Calculated properties

SiO₂(101) (α-cristobalite, 4.9 single silanols/nm²), band of the O-C stretch of CH3 bonded to O (mixed with the Hf-O stretch of O bonded to C and Hf; the highest in wavenumber of 3 such; one mode per cell) at the reacting site before the step O-Hf(OMe)3* + H2O → O-Hf(OH)(OMe)2* + MeOH (earlier: Hf(OMe)4 monomer binds at O-H and loses OMe as MeOH), cell area 1.6 nm²
functional: PBEsol
remark: not checked against measurements
IR intensity per cell from the dynamic dipole normal to the surface: 170 km/mol